Computed values

PBEsol predicts that ordered ZnGa0.5Al0.5 [C2/m] (under 12 GPa pressure) has a DOS near EF (about ±0.2 eV) of 0.280 states/eV per atom and a Fermi velocity averaged over the Fermi surface of 13.87 10⁵ m/s.
PBEsol predicts that RhPdAs [F-43m] has a compression modulus of 188 GPa.
r2SCAN predicts that BaMgB2O5 [C2] (remark: doubtful) has a reciprocal of the direction-averaged inverse hole effective mass of 2.965 mₑ.
r2SCAN predicts that ReRh2 [Cmcm] ((010)-plane biaxial strain: +1%) has an average volume per atom of 14.1 Å3/atom.